Compound, Space group, System, Functional, Result, expt.
Ba1 Ca1 O6 Tc2, No. 31, -, DFT (r2SCAN), volumetric mass density 6.24 g/cc; E_hull (compound itself excluded from the hull) 55 meV/atom; crystal binding energy relative to isolated atoms 5.74 eV atom⁻¹, -
Fe2P-type zirconia, -, -, DFT (PBE), computed band gap 1.80 eV, ZrO2 (phase not stated): band gap 5.8 eV
Co3 H12 Na5, No. 229, -, DFT (PBE), volumetric mass density 2.91 g/cc; E_hull (compound itself excluded from the hull) 80 meV/atom; crystal binding energy relative to isolated atoms 2.49 eV atom⁻¹; total DOS at the Fermi energy 0.20 per eV per atom, -
Fe2 Sc1 Si2, No. 139, "double counting: fixed, kelvin: 600", "PBEsol+DMFT at 600 K with a fixed double counting, paramagnetic", paramagnetic DMFT band gap 0.0 eV; DMFT mass enhancement 2.6; DMFT electronic specific heat coefficient per formula unit 60.6 mJ/(mol K²); largest dynamically screened local magnetic moment along a single axis in the paramagnetic phase (DMFT) 1.3 Bohr magnetons; largest equal-time local moment along one axis in DMFT 2.07 Bohr magnetons, -
BaLaSbO4, I4mm, -, DFT (r2SCAN), E_f -2.61 eV atom⁻¹, -
Mn4 N1 Na4 P3, No. 99, -, DFT (r2SCAN), computed direct band gap 0.84 eV, -
B4 Be1 Cr5, No. 83, -, DFT (r2SCAN), total magnetic moment per atom 0.00 μB per atom, -
B4 Bi3 Hf4, No. 164, -, r2SCAN+rVV10, E_f -0.59 eV atom⁻¹, -
H6 Nb1 Rb2 V1, No. 164, -, r2SCAN+rVV10, average volume per atom 16.7 Å³/atom, -
H6 Na2 Pd1 Pt1, No. 225, -, hybrid DFT (HSE06), largest atomic magnetic moment 0.06 Bohr magnetons; magnetisation μ0M 0.01 T, -
PmLuO3, Cm, -, DFT (r2SCAN), volumetric mass density 8.61 g/cc; E_hull (compound itself excluded from the hull) 21 meV/atom, -
Cs1 F3 Fe1, No. 123, -, a test of r2SCAN's magnetic order (no splitting calculated), HSE06 mean altermagnetic band splitting 0.000 eV, -